Computed values

Compound  Space group  Case  Functional  Remark  Result
ThSi2-type YSi2  I4_1/amd  -  DFT-LDA  -  electronic DOS in a window of about ±0.2 eV centered on the Fermi energy 0.405 states/eV per atom
HfTiMoCo  P4mm  -  PBEsol+SOC  -  electronic DOS in a window of about ±0.2 eV centered on the Fermi energy 0.911 states/eV per atom; magnitude of the largest atomic orbital magnetic moment 0.030 μB
TiPbSe  P4/nmm  -  DFT (PBEsol)  -  electronic DOS in a window of about ±0.2 eV centered on the Fermi energy 0.620 states/eV per atom
Ag9Au  Pmmm  -  r2SCAN meta-GGA  doubtful: the k-mesh, or the interpolation on it, may be too coarse  electronic DOS in a window of about ±0.2 eV centered on the Fermi energy 0.255 states/eV per atom
Lu2Pt3PdGa2  P3m1  -  r2SCAN+SOC  -  electronic DOS in a window of about ±0.2 eV centered on the Fermi energy 0.516 states/eV per atom
IrPt5  C2/m  at 12 GPa  DFT (PBEsol)  -  electronic DOS in a window of about ±0.2 eV centered on the Fermi energy 1.473 states/eV per atom
γ-Nb4N3  I4/mmm  +0.75% uniaxial strain along [110]  optPBE-vdW  -  electronic DOS in a window of about ±0.2 eV centered on the Fermi energy 0.405 states/eV per atom
Nb5CrMn4  P4/mmm  -3% biaxial strain in the (001) plane  DFT (PBEsol)  -  electronic DOS in a window of about ±0.2 eV centered on the Fermi energy 0.624 states/eV per atom; maximum local spin moment 0.000 μB; strain energy per atom 41.02 meV atom⁻¹; mean biaxial stress (tension positive) -15.89 GPa
purple plague (AuAl2)  Fm-3m  -  r2SCAN meta-GGA  -  electronic DOS in a window of about ±0.2 eV centered on the Fermi energy 0.294 states/eV per atom; ⟨v_F⟩ 11.26 10⁵ m/s
Sr3PtAl2InGe2  Amm2  on the lattice of Sr3PtAl2InSn2  DFT-LDA  -  electronic DOS in a window of about ±0.2 eV centered on the Fermi energy 0.449 states/eV per atom
Mn2RuAuSb2  P-4m2  +1% uniaxial strain along [110]  DFT (PBEsol)  -  electronic DOS in a window of about ±0.2 eV centered on the Fermi energy 0.507 states/eV per atom; spin polarization near E_F 55.43 %; maximum local spin moment 3.586 μB; strain energy per atom 0.336 meV atom⁻¹; axial stress under uniaxial loading (tensile positive) 0.582 GPa
TcCuF6  R-3  -  WC  doubtful: the average over energy may be far from the value at the Fermi level itself, and can even change the other way  electronic DOS in a window of about ±0.2 eV centered on the Fermi energy 1.528 states/eV per atom
Pd3Ge  Fm-3m  -  HSE06 hybrid DFT  -  electronic DOS in a window of about ±0.2 eV centered on the Fermi energy 0.352 states/eV per atom; ⟨v_F⟩ 9.622 10⁵ m/s
Co5Ni3Pd2  Amm2  -  OFR2  -  electronic DOS in a window of about ±0.2 eV centered on the Fermi energy 1.008 states/eV per atom; spin polarization near E_F -70.80 %; maximum local spin moment 1.841 μB
Ba4Zn3Al  Pmm2  -  BEEF-vdW  -  electronic DOS in a window of about ±0.2 eV centered on the Fermi energy 0.805 states/eV per atom
NbS  P-6m2  -  DFT (PBEsol)  -  electronic DOS in a window of about ±0.2 eV centered on the Fermi energy 0.595 states/eV per atom; ⟨v_F⟩ 5.864 10⁵ m/s
InTe2  P-3m1  -  MS-B86bl  -  electronic DOS in a window of about ±0.2 eV centered on the Fermi energy 0.586 states/eV per atom; ⟨v_F⟩ 7.504 10⁵ m/s
Lu2ZnGe2  Immm  -  DFT (PBEsol)  -  electronic DOS in a window of about ±0.2 eV centered on the Fermi energy 0.659 states/eV per atom; Hill-averaged shear modulus G_H 48.03 GPa; isotropic Young's modulus in the Voigt–Reuss–Hill (VRH) scheme 122.0 GPa; polycrystalline Poisson's ratio ν (Hill average) 0.270; aggregate compressional wave velocity V_P 3.982 km s⁻¹; aggregate shear-wave velocity V_S 2.234 km s⁻¹
Ta4NbFe  C2/m  -  HSE06 hybrid DFT  -  electronic DOS in a window of about ±0.2 eV centered on the Fermi energy 0.714 states/eV per atom; spin polarization near E_F -13.67 %; maximum local spin moment 2.755 μB
Zr2NiSi2  Immm  on the lattice of Zr2PdSi2  DFT-LDA  -  electronic DOS in a window of about ±0.2 eV centered on the Fermi energy 0.829 states/eV per atom
Ti2MoIr2CoAl2  P-4m2  -  r2SCAN meta-GGA  doubtful  electronic DOS in a window of about ±0.2 eV centered on the Fermi energy 0.535 states/eV per atom; spin polarization near E_F -39.59 %; Hill-averaged shear modulus G_H 95.22 GPa; isotropic Young's modulus in the Voigt–Reuss–Hill (VRH) scheme 247.4 GPa; elastic tensor component C11 347.0 GPa; elastic tensor component C12 109.7 GPa
Mo3Nb7  C2/m  on the lattice of Ta3Nb7  r2SCAN meta-GGA  -  electronic DOS in a window of about ±0.2 eV centered on the Fermi energy 1.011 states/eV per atom
NiIr5  Cmmm  +2% biaxial strain in the (001) plane, other dimensions held  SCAN+rVV10  -  electronic DOS in a window of about ±0.2 eV centered on the Fermi energy 1.253 states/eV per atom
Sr2IrPtGa4  Amm2  -1.5% biaxial strain in the (001) plane  MS-PBEl  -  electronic DOS in a window of about ±0.2 eV centered on the Fermi energy 0.447 states/eV per atom